formula & system & theory & remark & result \\
\hline
perovskite BaTiO3 with 1 Ta for Ti and 1 N for O in 8 formula units & lowest arrangement found, stress-free, space group Cm & r²SCAN+rVV10 & not checked against measurements & fraction of O character at the top of the valence band 0.54; fraction of N character at the top of the valence band 0.36; fraction of Ta character at the top of the valence band 0.06; Ti character of the CBM 0.80; Ta character of the CBM 0.12; O character of the CBM 0.07 \\
superlattice of alternating rutile TiO$_{2}$ and SnO$_{2}$ layers in the (100) orientation & P2/m phase, 7/1 cation-layer periodicity, no external stress & r²SCAN+rVV10 & not checked against measurements; the rutile cell can't hold a distortion that may lower it & fraction of O character at the top of the valence band 0.98; Ti character of the CBM 0.93; O character of the CBM 0.05 \\
Ruddlesden-Popper Sr4Ti3O10 with 1 La for Sr and 1 Sc for Ti in 2 formula units & lowest arrangement found, stress-free, space group P1 & r²SCAN+rVV10 & not checked against measurements; the Ruddlesden-Popper cell can't hold tilts that may lower it & fraction of O character at the top of the valence band 0.95; Ti character of the CBM 0.94 \\
MgO in the rock-salt structure with Zn occupying 4 of the 16 Mg sites in the cell & one quasi-random cell, stress-free, space group Fmm2 & r²SCAN+rVV10 & not checked against measurements & fraction of O character at the top of the valence band 0.69; fraction of Zn character at the top of the valence band 0.30; O character of the CBM 0.45; Zn character of the CBM 0.34; Mg character of the CBM 0.20 \\
rutile TiO$_{2}$ with 4 Ti replaced by Zn and 8 by Ta in a supercell of 12 formula units & lowest-energy arrangement identified, zero stress, space group P42/mnm & r²SCAN+rVV10 & not checked against measurements & fraction of O character at the top of the valence band 1; Ta character of the CBM 0.72; Zn character of the CBM 0.17; O character of the CBM 0.11 \\
anatase-phase TiO$_{2}$ in which 4 Zn and 8 Sb replace Ti atoms in a cell of 12 formula units & lowest-energy configuration found, relaxed to zero stress, space group Cm & r²SCAN+rVV10 & not checked against measurements & fraction of O character at the top of the valence band 0.73; fraction of Zn character at the top of the valence band 0.22; O character of the CBM 0.47; Sb character of the CBM 0.44; Zn character of the CBM 0.08 \\
perovskite PbTiO3 with 1 Zr for Ti in 8 formula units & stress-free, space group P4mm & r²SCAN+rVV10 & not checked against measurements; functionals give different forms of the perovskite cell & fraction of O character at the top of the valence band 0.66; fraction of Pb character at the top of the valence band 0.33; Ti character of the CBM 0.98 \\
perovskite BaTiO3 with 1 La for Ba and 1 Sc for Ti in 8 formula units & one quasi-random cell, stress-free, space group R3m & r²SCAN+rVV10 & not checked against measurements & fraction of O character at the top of the valence band 0.99; Ti character of the CBM 0.88; O character of the CBM 0.10 \\
Mg/Ta-substituted SrZrO$_{3}$ in the perovskite structure (1 Zr-site Mg and 2 Zr-site Ta per 8 f.u.) & lowest-energy arrangement identified, zero stress, space group P$\bar{1}$ & r²SCAN+rVV10 & not checked against measurements & fraction of O character at the top of the valence band 0.95; Ta character of the CBM 0.44; Zr character of the CBM 0.43; O character of the CBM 0.09 \\
rock-salt MgO with 1 Zr on Mg sites and 1 Mg vacancy in a 16-formula-unit supercell & lowest-energy arrangement identified, zero stress, space group I4/mmm & r²SCAN+rVV10 & not checked against measurements & fraction of O character at the top of the valence band 0.97; Zr character of the CBM 0.76; O character of the CBM 0.23 \\
Sr$_{4}$Ti$_{3}$O$_{10}$ in the Ruddlesden-Popper structure with 1 substitutional Ca on the Sr sublattice per 2-formula-unit cell & stress-free P1 structure & r²SCAN+rVV10 & not checked against measurements & fraction of O character at the top of the valence band 0.98; Ti character of the CBM 0.95 \\
defective CaTiO$_{3}$ in the perovskite structure with 1 Ca vacancy and 1 Ti-site W per 8 f.u. & most favorable arrangement found, P1 symmetry, no external stress & r²SCAN+rVV10 & not checked against measurements & fraction of O character at the top of the valence band 0.95; Ti character of the CBM 0.61; W character of the CBM 0.29; O character of the CBM 0.09 \\
perovskite (BaZrO$_{3}$)_8 containing 1 Zr-site Nb and 1 O-site N & most favorable arrangement found, P4 symmetry, no external stress & r²SCAN+rVV10 & not checked against measurements & fraction of O character at the top of the valence band 0.45; fraction of N character at the top of the valence band 0.39; fraction of Nb character at the top of the valence band 0.12; Nb character of the CBM 0.46; Zr character of the CBM 0.44; O character of the CBM 0.06 \\
In/Ta-substituted BaZrO$_{3}$ in the perovskite structure (1 Zr-site In and 1 Zr-site Ta per 8 f.u.) & lowest-energy arrangement identified, zero stress, space group P$\bar{1}$ & r²SCAN+rVV10 & not checked against measurements; its symmetry isn't settled & fraction of O character at the top of the valence band 0.87; fraction of In character at the top of the valence band 0.10; Zr character of the CBM 0.53; Ta character of the CBM 0.38; O character of the CBM 0.06 \\